HgCN2 (P21/c), Zn atom occupying a Hg lattice site, site fraction 1/8 / LDA / calculated width of the largest electronic gap close to EF: 1.769 eV / calculated HOMO-LUMO energy gap ΔEHL: 1.769 eV
Na3InP2O8 (C2/m), Ge atom occupying a P lattice site, site fraction 1/8 / GW (G₀W₀@r2SCAN) / calculated width of the largest electronic gap close to EF: 3.294 eV / calculated HOMO-LUMO energy gap ΔEHL: 2.799 eV
BaSrPtZn (R3m), neutral Sr-on-Pt antisite, 28-atom cell / HISS / density of states within about 0.4 eV of the Fermi energy: 0.656 states/eV per atom
antiperovskite Sr3SnO (Pm-3m), Ge substituting for Sn, 1 in 7 / r2SCAN+rVV10 / substitution energy: 0.63 eV
rhombohedral BN, neutral interstitial B, 50 atoms per supercell / rVV10 / total spin moment ms of the cell: 1 μB / highest spin magnetic moment among all atomic sites: 0.153 μB
(11-20)-oriented Ba2NiZn surface (R3m), 6.5 Å thick / r2SCAN+rVV10 / work function: 2.54 eV
(11-20)-oriented FeCo4Ni surface (P3m1), 4.9 Å thick / HSE06 (remark: doubtful: the cells may differ in a second way, such as a distortion that only some of them made, so their differences needn't come from the stated change) / density of states within about 0.2 eV of the Fermi energy: 0.196 states/eV per atom / spin polarization near the Fermi level: 44.91 %
(100)-oriented CaSc2Zn9 surface (C2/m), 12.8 Å thick / BLYP (remark: doubtful: it includes the strain energy of another functional's geometry) / surface energy γ: 1.05 J m-2
Sc8As3Se4 (C2/m), Ga substituting for As (site 2 of 2), 1 in 6 / PET-MAD-S 1.6 (machine-learned potential) / substitution energy: 2.03 eV
Zr2PtGa3 (P63/mmc) / r2SCAN+SOC / density of states within about 0.4 eV of the Fermi energy: 0.707 states/eV per atom
Ge2SbTe4 (C2/m) / PBEsol / θD from elastic constants: 169.2 K
La2Ni2AsP (P-6m2), neutral Ni vacancy (next to 3 As), 24 atoms per supercell / vdW-DF-cx / density of states within about 0.4 eV of the Fermi energy: 0.553 states/eV per atom
(100)-oriented BaMn2Bi2 surface (I4/mmm), 6.8 Å thick / MACE-MPA-0 (machine-learned potential) (remark: not the ground state) / surface energy γ: 0.53 J m-2
Ga5PAs3Sb (R3m) / PET-OMat-S (machine-learned potential) / bulk modulus K: 57 GPa
VRu3Ge2 (P4/mmm) / PET-OMat-S (machine-learned potential) / ΔHf: -0.24 eV per atom
1T-HfSe2 (P-3m1), La substituting for Hf, 1 in 9 / r2SCAN+rVV10 / calculated width of the largest electronic gap close to EF: 0.937 eV / calculated HOMO-LUMO energy gap ΔEHL: 0.000 eV; vs experiment: undoped HfSe2 (CdI2 type, P-3m1): band gap 1.13 eV (indirect, optical absorption)
SnS2 (R-3m), sheet, 3 layers / r2SCAN+rVV10 / cleavage energy Ecl: 0.28 J m-2
(110)-oriented fluorite-type HgF2 surface, 15.7 Å thick / r2SCAN / EA: 6.07 eV
Ba4Ta2O9 (P63/m), In substituting for Ta, 1 in 4 / HSE06 / calculated width of the largest electronic gap close to EF: 3.278 eV / calculated HOMO-LUMO energy gap ΔEHL: 1.131 eV / total spin moment ms of the cell: 2 μB / highest spin magnetic moment among all atomic sites: 0.547 μB
Sn11Si (C2) / HSE06 / median optical excitation energy: 2.129 eV
InPd4BiSb2 (Imm2) / PET-MAD-S 1.6 (machine-learned potential) / volume: 21.0 A^3/atom
(101)-oriented BaIr2B2 surface (I4/mmm), 11.1 Å thick / rSCAN (remark: doubtful: it includes the strain energy of another functional's geometry) / surface energy γ: 1.47 J m-2
(110)-oriented Pt2Pd3Cu surface (P4/mmm), 7.8 Å thick / r2SCAN / density of states within about 0.2 eV of the Fermi energy: 1.358 states/eV per atom
(010)-oriented AgOF surface (C2/m), 4.8 Å thick / HISS (remark: doubtful: the cells may be in different spin or electronic states, so their differences needn't come from the stated change) / VBM depth below vacuum: 6.87 eV
Rb2CuVS4 (Fddd), (010) surface, 13.2 Å film / PBEsol / EA: 3.58 eV
V4Cr2Mn3 (P-3m1), neutral antisite vanadium on the Cr sublattice, 36-site supercell, all Δμ = 0 relative to the elemental phases / HSE06 (remark: doubtful: it includes the strain energy of another functional's geometry) / formation energy E_f: -1.03 eV
VW5Mo6 (Immm), neutral antisite vanadium on the Mo sublattice (next to 1 V and 7 W), 24 atoms per supercell / PBEsol / density of states within about 0.4 eV of the Fermi energy: 0.504 states/eV per atom
(100)-oriented Zr3FeCu surface (C2/m), 7.8 Å thick / PET-OMat-S (machine-learned potential) (remark: doubtful) / surface energy γ: 1.44 J m-2
(100)-oriented Cd5S4Se surface (I-4), 13.9 Å thick / HSE06 / surface energy γ: 0.74 J m-2
La3PbC (R-3m), In atom occupying a Pb lattice site, site fraction 1/7 / PBEsol / substitution energy: 0.50 eV
(0001)-oriented PtCu3 surface (P63/mmc), 10.6 Å thick / LDA / work function: 5.49 eV
V3Ag2 (I4/mmm) / r2SCAN+SOC (remark: doubtful: it includes the strain energy of another functional's geometry) / ΔHf: 0.16 eV per atom